Formula  Symmetry  Case  Theory  Result  expt.
Sc3Ga5O12  Ia-3d  -  r²SCAN  net magnetic moment μ 0.0 μB/atom  -
Sc2GeSe  R-3m  -  the RPA on formation and cohesion (on r²SCAN's orbitals)  RPA cohesive energy 4.88 eV per atom; energy of formation from the elements within the RPA -1.36 eV per atom  -
CdPtTeO6  P-31c  -  r²SCAN+rVV10  net magnetic moment μ 0.0 μB/atom  -
K2Te3  Pnma  element: Te  r²SCAN  avg. screening shift (Te 3d5/2) 0.79 eV  -
Rh6SrAs4  P-6m2  -  r²SCAN  net magnetic moment μ 0.0 μB/atom  -
Ni2LaP2  I4/mmm  -  r²SCAN  formation energy per atom -1.1 eV per atom  -
perovskite CoSrO3  -  -  r²SCAN  crystal density 5.88 g/cm³; energy above the convex hull of competing phases 95 meV atom⁻¹; E_coh per atom 4.95 eV per atom; DOS at EF 0.52 per eV per atom  density = 5.605 g/cm³ (perovskite, from unit-cell volume)
CaSrGe  Pnma  temperature: 300  Boltzmann equation in r²SCAN  average lattice thermal conductivity at room temperature from the Boltzmann transport equation with r2SCAN 1.83 W/m·K; lowest directional κL at room temperature (r2SCAN, phonon BTE) 1.71 W/m·K; ratio of largest to smallest principal lattice thermal conductivity at room temperature from the phonon Boltzmann equation at the r²SCAN level 1.11; r2SCAN BTE mode-averaged phonon linewidth normalized by frequency at room temperature 1.53 %; Wigner coherence term as a fraction of the total lattice thermal conductivity at room temperature (r2SCAN, Boltzmann transport) 7.61 %  -
Ga11ZnZrHf3  P4mm  -  r²SCAN  crystal density 9.06 g/cm³; energy above the convex hull of competing phases 13 meV atom⁻¹; E_coh per atom 4.02 eV per atom; DOS at EF 0.22 per eV per atom  -
Hf6NiAl2  Ama2  (010) surface, no spin  r²SCAN  surface formation energy 2.1 J/m2  -
InY3N2  P6_3/mmc  -  r²SCAN  K0 107 GPa  -
SnPb3Te4  P4/mmm  -  r²SCAN+rVV10  net magnetic moment μ 0.0 μB/atom  -
Ag8Ir  I4/mmm  -  r²SCAN  formation energy per atom 0.2 eV per atom  -
Al2Ru3Ge4  Cmcm  -  PBEsol+DMFT at 600 K with a fixed double counting, paramagnetic  paramagnetic DMFT band gap 0.0 eV; mass renormalisation factor within DMFT 1.09; Sommerfeld parameter γ per f.u. in dynamical mean-field theory (DMFT) 9.6 mJ/(mol K²); instantaneous local moment (DFT+DMFT) 1.449 μ_B; DMFT persistent local moment 0.09 μ_B  -
ZnCd4O5  Cmc2_1  -  derived from DFT (r²SCAN)  band gap of the r2SCAN starting point for G0W0 0.28 eV  -
NiSr6  Cmcm  -  PBEsol  formation energy per atom 0.0 eV per atom  -